Computed values

1. orthorhombic ordered W₀.₇₅Mo₀.₂₅O₃ [Pmmm], (010) in-plane biaxial strain of +1.6%, no out-of-plane cell relaxation: r2SCAN+rVV10 (remark: doubtful) conduction-band effective mass 0.24 m_0
2. cubic GaYF₆ [Fm3̄m]: AM05 volume 17.0 Å^3/atom
3. rhombohedral SnCaC₂O₆ [R3̄]: LDA (remark: doubtful: it includes the strain energy of another functional's geometry) enthalpy of formation -2.03 eV atom⁻¹
4. tetragonal Co₂PdRu₂Mn [P4mm]: SevenNet-l3i5 (machine-learned potential) (remark: not the ground state) K0 138 GPa